Simulation summary

Task: estimate the DFT-PBEsol result for TaAgPdCu in P4/nmm.
Answer: average DOS within approximately ±0.4 eV of the Fermi level 0.506 states/eV per atom